DFT results

Task: estimate the LAK result for Ti2SiC (space group P63/mmc).
Answer: calculated band gap E$_g$ 0.00 eV